DFT results

Formula  Symmetry  System  Theory  Remark  Result
Al2AsSb  P-4m2  interstitial Mg atom, chemically ordered alloy, elemental reservoirs (Δμi = 0 for all species)  r²SCAN+rVV10 with HSE06 band edges  a lower state may be missing; not checked against measurements  formation energy for EF in the middle of the band gap 0.70 eV; ground-state defect charge for EF − EV = Eg/2 2 e
amorphous In-Zn-O with In:Zn = 1:1  -  O atom (neighbours Zn at 1.99 Å (which has 3 O), In at 2.08 Å (5 O), In at 2.11 Å (5 O), Zn at 2.42 Å (4 O); 2.39 Å from the defect) at an O vacancy (charge 0; the missing O was bonded to 1 In and 3 Zn; nearest metals Zn at 1.5 Å, Zn at 1.7 Å, Zn at 1.7 Å, Zn at 2.7 Å and In at 3.0 Å), broadened by 1 eV, energy scale aligned to the experimental peak of ZnO  r²SCAN with a full core hole  not checked against measurements; a learned potential made the glass; it may ionize in a larger cell; includes a lasting rearrangement of the glass  oxygen K-edge photoabsorption cross section at peak 1 of 2 0.87 Mb; O K-edge XAS intensity at the top of peak 2 of 2 (as a cross section) 0.51 Mb
NW  Pm-3m  Si on the N site, chemical potentials bounded by the elemental phases or spontaneous vacancy formation, competing compounds not considered  optB86b-vdW on r²SCAN geometries  not checked against measurements  solution energy of Si under W-rich conditions, relative to bulk Si 1.72 eV; solution energy of Si under N-rich conditions, relative to bulk Si 2.80 eV
Al3Ni5  Cmmm  single Ni self-diffusion hop by the vacancy mechanism, 2.6 Å hop from Ni 2a to Ni 4h, jump vector (0.28, 0, 0.5) in fractional coordinates, a < b  LAK + a wind-force scattering model  the same calculation in r2SCAN missed its lab check; its sign is often wrong in transition metals  electron-wind coefficient K = Z*_wind ρ for current along the jump (negative for a push along the electron flow) -50 μΩ-cm
gas-phase dissociative ionization e⁻ + W(CO)5(NCMe) → W(CO)5⁺ + MeCN + 2 e⁻  -  NCMe: acetonitrile  r²SCAN-D4//ωB97X-D3(BJ)  not checked against measurements  0 K thermochemical threshold energy 10.11 eV
amorphous SiO2 with 4.1 OH per nm²  -  butylsilane adsorbed, 1.45 nm² cell  transition-state theory on optB88-vdW//r²SCAN+rVV10  not checked against measurements; one patch of a glass that a learned potential made; the slab has a lower form  Arrhenius activation energy for molecular desorption (250 °C) 0.83 eV; log10 of the first-order rate constant for molecular desorption in s⁻¹ at 150 °C 7.4; log10 of the first-order rate constant for molecular desorption in s⁻¹ at 250 °C 9.3; log10 of the first-order rate constant for molecular desorption in s⁻¹ at 350 °C 10.6; log10 of the first-order rate constant for molecular desorption in s⁻¹ at 450 °C 11.5
wurtzite AlN alloyed with Zn and Si at 25% and 25% of the cation sites, respectively  -  stress-free, Al24Zn12Si12N48 SQS supercell, one configuration, monodomain  r²SCAN+rVV10  -  electronic (clamped-ion) part of the piezoelectric coefficient e33 -0.62 C/m2; e33 − e33^(0), with e33^(0) the clamped-ion term 1.71 C/m2; frozen-ion elastic constant C33 500 GPa
the aqueous equilibrium [Al(NH2OH)(H2O)5]³⁺ ⇌ [Al(NH2OH)(OH)(H2O)4]²⁺ + H⁺  -  ligand, in any protonation state: hydroxylamine  r²SCAN-D4/SMD//B3LYP-D4 with 12 explicit outer waters  the same calculation in ωB97M-V/SMD missed its lab check; the method's mean absolute error on like measurements is 2.6 log units  acid ionization constant (pK_a) at 25 °C 4.5
In-Ga-Zn oxide (amorphous, 1:1:4 metal atomic ratio)  -  In atom (bonded to 6 O; 4.00 Å from the defect) at an O vacancy (charge +2; the missing O was bonded to 1 In and 3 Zn; nearest metals Zn at 1.9 Å, Zn at 2.1 Å, In at 2.2 Å, Zn at 2.5 Å and Zn at 3.6 Å)  r²SCAN  such values missed their lab check, which had only other elements; a learned potential made the glass  C_Q(¹¹⁵In) -129 MHz; electric field gradient asymmetry parameter 0.76
B2 MgPd  -  crystal structure from r2SCAN  LAK + Boltzmann transport with a constant mean free path  the same calculation in r2SCAN missed its lab check; the lattice has imaginary phonons at 295 K in one or more functionals  1/(e·abs(mean RH)) at 295 K 11.2 ×10²² cm⁻³; μH(295 K) per nm of mean free path 0.680 cm² V⁻¹ s⁻¹
zinc-blende GeSi  -  missing Ge atom, an ordered alloy, charge -3, spin 1/2, about C2v symmetry, nucleus: Si with 3 Ge at 2.44 to 2.46 Å, 3.1 Å from the atom with the most spin, mean of 2 alike  r²SCAN on HSE06 geometries  a lower, rearranged state exists; the state is in doubt  spin density integrated over the atom's Voronoi cell 0.009 electrons
In-Ga-Zn oxide (amorphous, 3:1:1 metal atomic ratio)  -  In atom (bonded to 5 O; 3.14 Å from the defect) at interstitial H (charge +1; as a hydroxyl; nearest metals Ga at 2.5 Å, Zn at 2.6 Å, In at 2.7 Å, In at 2.9 Å and In at 3.1 Å)  LAK on r²SCAN geometries  such values missed their lab check, which had only other elements; a learned potential made the glass  C_Q(¹¹⁵In) 200 MHz
gas-phase ion-pair formation e⁻ + InH2(OiPr) → InH2⁻ + OiPr⁺ (rearranged) + e⁻  -  -  ωB97M-V//ωB97X-D3(BJ)  not checked against measurements  0 K thermochemical threshold energy 7.59 eV
InP  F-43m  relaxed shear on the (111) plane in the [11-2] direction at a fixed hydrostatic pressure of −2 GPa, stress and strain measured from equilibrium at that pressure  HSE06 on r²SCAN geometries  on a coarse k-mesh that may miss the band edges  Eg at σ_max(r2SCAN) 0.00 eV
amorphous form of InGaZnO4  -  Zn atom (bonded to 4 O; 3.26 Å from the defect) at an O vacancy holding two H (charge +2; as one H on metal and a hydroxyl; the missing O was bonded to 1 In and 2 Ga; nearest metals Ga at 1.9 Å, Ga at 2.1 Å, In at 2.3 Å, Zn at 2.9 Å and Zn at 3.1 Å)  r²SCAN  not checked against measurements; a learned potential made the glass; includes a lasting rearrangement of the glass; without the cell's charged background, about 0.2 eV higher per unit of positive charge; with the core hole its sign may differ  initial-state zinc 1s core-electron binding energy minus its mean value in the film without defects 0.22 eV; Zn 1s BE shift (initial state only, same atom, defective minus pristine) 0.13 eV
[TeO(HO2)2(OH)3]− in water  -  octahedral, singlet, ligand bound by 2 O, protonated at O ×2; ligand, in any protonation state: peroxide  B3LYP-D4/C-PCM with no outer waters  -  internuclear distance between the most positively charged H and the O bonded to it 0.977 Å; ZPE 201.3 kJ mol⁻¹; CN of Te 6